Computed values

| Formula | Space group | System | Theory | Remark | Result |
|---|---|---|---|---|---|
| CsAsCl$_6$ | F$\bar{4}$3m, no. 216 | - | PET-OMat-S (machine-learned potential) | without LO-TO splitting | highest optical phonon frequency at Γ 311 cm-1 |
| LiNbO3-type ZnGeO3 | R3c | - | PBEsol | - | mean atomic volume 9.6 Å3/atom |
| Tl$_2$MnF$_5$ | P4/mmm, no. 123 | - | LDA+U | - | magnetic moment 0.50 μB/atom |
| Ga$_8$P$_7$Sb | I$\bar{4}$2m, no. 121 | - | GLLB-SC | - | hole eff. mass (directional harmonic avg.) 0.221 m0 |
| Al$_5$NAs$_2$Sb$_2$ | Cm, no. 8 | pressurized to 2 GPa | SevenNet-l3i5 (machine-learned potential) | - | mean atomic volume 22.7 Å3/atom |
| Ba$_5$SrTi$_4$O$_{14}$ | Amm2, no. 38 | pressurized to 1.5 GPa | rigid-ion Morse (force field) | - | mean atomic volume 13.9 Å3/atom |
| cadmium tin diarsenide (CdSnAs$_2$) | Amm2, no. 38 | - | r²SCAN | - | mean atomic volume 28.7 Å3/atom |
| Y$_3$O$_2$ | R$\bar{3}$m, no. 166 | - | MACE-MPA-0 (machine-learned potential) | - | bulk elastic modulus 86 GPa |
| Ru$_2$CoAl$_4$ | P4/mmm, no. 123 | - | r²SCAN | - | mean atomic volume 14.0 Å3/atom |
| Ni$_2$CuSn$_4$ | R$\bar{3}$m, no. 166 | biaxially strained by +1% in the (0001) plane | r²SCAN | - | lattice parameter a 4.221 Å; c lattice constant 25.72 Å; volumetric mass density 8.230 g/cc; average nearest-neighbor distance 2.580 Å; minimum distance from Cu to its nearest neighbors 2.484 Å; maximum first-shell Cu–neighbour separation r$_{max}$ 2.766 Å |
| hexagonal ZrO | P-62m | - | r²SCAN | - | ΔH$_f$ -2.96 eV/atom |
| RbLiHfF$_6$ | P312, no. 149 | lattice parameters set to RbLiTiF$_6$ values | PET-MAD-S 1.6 (machine-learned potential) | - | bulk elastic modulus 42 GPa |
| CoNi$_2$Se$_4$ | C2/m, no. 12 | biaxially strained by +1% in the (010) plane | PBEsol | - | density of states N(E) averaged over approximately E$_F$ ± 0.2 eV 0.638 states/eV per atom; E$_{strain}$ 1.503 meV per atom; average in-plane normal stress (+ tensile, − compressive) 1.587 GPa |
| CoNi2Li | P4/mmm | - | WC | - | density of states N(E) averaged over approximately E$_F$ ± 0.2 eV 0.793 states/eV per atom; average band velocity magnitude at E$_F$ 3.192 10⁵ m/s; spin polarization near the Fermi level -56.09 %; largest atomic spin magnetic moment 1.617 Bohr magnetons; spin-orbit-induced magnetic anisotropy energy (positive for an easy axis) -0.023 meV per atom; MCA energy density (+ easy axis, − easy plane) -0.336 MJ/m³ |
| CrCoPt$_2$ | P4/mmm, no. 123 | under biaxial strain of +4.5% in the (001) plane, other dimensions fixed | HSE06 | doubtful: the cells may be in different spin or electronic states, so their differences needn't come from the stated change | magnetic moment 1.54 μB/atom |
| Nb$_6$FeBi$_2$ | P$\bar{6}$2m, no. 189 | biaxially strained by -4.5% in the (11$\bar{2}$0) plane | MS-B86bl | - | calculated bandgap energy 0.00 eV |
| Sc5PdAl4 | P4/mmm | on the lattice of Sc5PdGa4 | r²SCAN | doubtful | density of states N(E) averaged over approximately E$_F$ ± 0.2 eV 0.354 states/eV per atom |
| IrMoO$_5$ | Amm2, no. 38 | pressurized to 6 GPa | r²SCAN | - | maximum first-shell O–neighbour separation r$_{max}$ 2.054 Å; (V − V$_0$)/V$_0$ -2.624 % |
| Ag$_2$CdGeS$_2$Se$_2$ | Fmm2, no. 42 | - | PBEsol | - | mean atomic volume 23.9 Å3/atom |
| MgLaPtIn$_3$ | Pmma, no. 51 | - | r²SCAN | - | density of states N(E) averaged over approximately E$_F$ ± 0.4 eV 0.328 states/eV per atom |
| Fe$_2$Cr$_3$O$_{12}$ | P2$_1$/c, no. 14 | - | HSE06 | not the ground state | mean atomic volume 14.9 Å3/atom |
| SrPd2SnP | I4mm | - | PBEsol | - | density of states N(E) averaged over approximately E$_F$ ± 0.2 eV 0.451 states/eV per atom |
| YMn2B2 | I4/mmm, tetragonal | - | r²SCAN | - | magnetic moment 0.81 μB/atom |
| Pb$_3$CdSeTe$_3$ | Cm, no. 8 | pressurized to 2 GPa | PBEsol | - | mean atomic volume 29.4 Å3/atom |
| CsRbK$_2$Cl$_4$ | P2/m, no. 10 | - | AM05 | - | mean atomic volume 36.1 Å3/atom |
| NbTa$_3$C$_2$ | C2/m, no. 12 | biaxially strained by +3% in the (001) plane | PBEsol | - | density of states N(E) averaged over approximately E$_F$ ± 0.4 eV 0.321 states/eV per atom; E$_{strain}$ 36.12 meV per atom; average in-plane normal stress (+ tensile, − compressive) 13.66 GPa |
| YCoOsGe$_2$ | I$\bar{4}$m2, no. 119 | - | OFR2 | - | density of states N(E) averaged over approximately E$_F$ ± 0.2 eV 0.437 states/eV per atom |
| Mn$_3$STe$_2$ | Imm2, no. 44 | - | r²SCAN | not the ground state | ΔH$_f$ -0.70 eV/atom |
| C$_{12}$H$_{14}$N$_4$O$_2$ | P2$_1$/c, no. 14 | - | HSE06+D3 | - | calculated minimum direct band gap 4.290 eV |
| MgHg$_3$Se$_4$ | Pc, no. 7 | - | SevenNet-l3i5 (machine-learned potential) | - | ΔH$_f$ -0.45 eV/atom |
| TiSn2Se6 | R-3 | - | PBEsol+DMFT | - | calculated bandgap energy 0.00 eV |
| yttrium oxide bromide (YOBr) | P4/nmm, no. 129 | - | r2SCAN+rVV10 | - | mean atomic volume 20.1 Å3/atom |